Compound	Symmetry	Case	Functional	Result
RbK2I3	P-3m1	-	HSE06	unit cell dimension a 5.120 Å; c lattice constant 12.56 Å; ρ 3.171 g/cc; ⟨dNN⟩ 3.604 Å; minimum interatomic distance 3.586 Å
La2Pd6BSn	C2/m	neutral V_Pd, periodic cell with 30 atoms	PBEsol	D(E) averaged from about 0.4 eV below to about 0.4 eV above EF 0.486 states/eV per atom
In3Ga2AlSb6	P2	neutral O_i, periodic cell with 24 atoms	HSE06	calculated largest spacing between adjacent energy levels near the Fermi level 0.695 eV; calculated electronic gap between occupied and empty levels 0.695 eV
Y2PdGa	Fm-3m	(1 1 0)-oriented surface, 7.4 Å slab	HSE06	work function φ 3.55 eV
Mg2Pd5Al	Pbam	(1 0 0)-oriented surface, 5.4 Å slab	r²SCAN	⟨dNN⟩ 2.547 Å; slab thickness between the outermost nuclei 4.453 Å; minimum interatomic distance 2.481 Å
Sc2SiS	R-3m	(11-20)-oriented surface, 7.4 Å slab	LDA	work function φ 4.10 eV
GaAl2Sb3	P2	Si substituting for Al (site 1 of 3), 1 in 8	HSE06	calculated largest spacing between adjacent energy levels near the Fermi level 0.851 eV; calculated electronic gap between occupied and empty levels 0.000 eV
Sc2C	P-3m1	Ag_Sc, 1/18 substitution	r2SCAN+SOC	energy of substitution 1.78 eV